Computed values

HSE06 run on monoclinic InGaZnO4 (space group No. 10), V_O-V_O associate, cation-ordered cell, pair of O sites: 3 In + 1 Zn neighbours, average bond length 2.12 Å, and 3 In + 1 Zn neighbours, average bond length 2.12 Å, M = 1 μB at charge +1, M = 0 μB at charge 0, metastable structure in charge state 0 (remark: one charge is never the lowest (negative U); such barriers missed their lab check, and real ones can be far lower) finished: Eb,n (classical, CC diagram, q = +1 before capture) = 0.26 eV, classical hole capture barrier at charge 0 from the configuration coordinate diagram = 1.18 eV
HSE06 run on α-quartz SiO2, Hf_Si-V_O associate, spin magnetic moments of 0 and 1 μB in charge states 0 and -1, respectively (remark: the same atoms are lower as another defect; such barriers missed their lab check, and real ones can be far lower) finished: Eb,n (classical, CC diagram, q = 0 before capture) = 0.02 eV, activation barrier for capture of an electron at charge 0, Marcus model = 0.02 eV
DD-r2SCAN run on diamond-cubic Ge (space group No. 227), vanadium interstitial, spin magnetic moments of 3 and 4 μB in charge states +2 and +1, respectively (remark: such barriers missed their lab check, and real ones can be far lower) finished: classical hole capture barrier at charge +1 from the configuration coordinate diagram = 1.39 eV, Marcus activation energy for hole capture by the defect in charge state +1 = 1.29 eV
r2SCAN run on diamond cubic Si, point defect Pd_Si, spin magnetic moments of 1 and 0 μB in charge states +1 and 0, respectively (remark: the spin is unsure; from an extrapolated curve; such barriers missed their lab check, and real ones can be far lower) finished: classical hole capture barrier at charge 0 from the configuration coordinate diagram = 0.03 eV
HSE06 run on baddeleyite-type HfO2, point defect Ni_Hf, spin magnetic moments of 2 and 1 μB in charge states -2 and -3, respectively (remark: the carrier changes its orbital on the way; one vibration describes it poorly; such barriers missed their lab check, and real ones can be far lower) finished: Eb,n (classical, CC diagram, q = -2 before capture) = 0.38 eV
r2SCAN run on 4H-SiC (space group P63mc), Ga on Si's site next to a vacancy of C, on the hexagonal site of Si and the quasi-cubic site of C, net spin 1 μB at charge 0 and 0 μB at charge -1, in a metastable form at charge 0 (remark: a lower electronic state was found; from an extrapolated curve; such barriers missed their lab check, and real ones can be far lower) finished: classical hole capture barrier at charge -1 from the configuration coordinate diagram = 1.49 eV
DD-r2SCAN run on monoclinic Ga2O3, V_O-H_i associate, 3-coordinate O site, mean O–Ga bond length 1.91 Å, spin-only moments 1 μB (charge +2) and 0 μB (charge +1), charge +1 in a higher-lying local minimum (remark: one charge is never the lowest (negative U); the pair isn't bound at some charges; the host also self-traps holes; such barriers missed their lab check, and real ones can be far lower) finished: classical hole capture barrier at charge +1 from the configuration coordinate diagram = 0.54 eV, Marcus activation energy for hole capture by the defect in charge state +1 = 0.51 eV
HSE06 run on beta-Si3N4, point defect Sb_Si, spin-polarized, total moment 1 μB at charge state 0 and 0 μB at charge state -1, not the lowest-energy structure but a metastable one at charge state -1 (remark: one charge is never the lowest (negative U); such barriers missed their lab check, and real ones can be far lower) finished: Eb,n (classical, CC diagram, q = 0 before capture) = 0.35 eV, activation barrier for capture of an electron at charge 0, Marcus model = 0.23 eV, classical hole capture barrier at charge -1 from the configuration coordinate diagram = 2.16 eV, Marcus activation energy for hole capture by the defect in charge state -1 = 1.32 eV
HISS run on alpha-Al2O3 (space group No. 167), point defect Ir_Al, spin magnetic moments of 2 and 1 μB in charge states +2 and +1, respectively (remark: from an extrapolated curve; such barriers missed their lab check, and real ones can be far lower) finished: classical hole capture barrier at charge +1 from the configuration coordinate diagram = 0.04 eV
r2SCAN run on baddeleyite (ZrO2), point defect Hg_Zr, spin magnetic moments of 1 and 0 μB in charge states -3 and -4, respectively (remark: one charge is never the lowest (negative U); it has rearranged away from the named sites; such barriers missed their lab check, and real ones can be far lower) finished: Eb,n (classical, CC diagram, q = -3 before capture) = 0.00 eV, activation barrier for capture of an electron at charge -3, Marcus model = 0.00 eV
HSE06 run on wurtzite GaN (space group P63mc), interstitial H, net spin 1 μB at charge 0 and 0 μB at charge -1 (remark: one charge is never the lowest (negative U); such barriers missed their lab check, and real ones can be far lower) finished: Eb,n (classical, CC diagram, q = 0 before capture) = 0.00 eV, activation barrier for capture of an electron at charge 0, Marcus model = 0.01 eV, classical hole capture barrier at charge -1 from the configuration coordinate diagram = 0.65 eV, Marcus activation energy for hole capture by the defect in charge state -1 = 0.28 eV
HSE06 run on wurtzite AlN, Y_Al-V_Al associate, spin-polarized, total moment 2 μB at charge state +1 and 3 μB at charge state 0, not the lowest-energy structure but a metastable one at charge state +1 (remark: the same atoms are lower as another defect; may be a broken-symmetry spin state; the spin is unsure; from an extrapolated curve; such barriers missed their lab check, and real ones can be far lower) finished: classical hole capture barrier at charge 0 from the configuration coordinate diagram = 0.00 eV
HSE06 run on zinc-blende SiGe (space group F-43m), vacancy of Si, an ordered alloy, net spin 2 μB at charge -2 and 1 μB at charge -3 (remark: the spin is unsure; from an extrapolated curve; such barriers missed their lab check, and real ones can be far lower) finished: classical hole capture barrier at charge -3 from the configuration coordinate diagram = 2.38 eV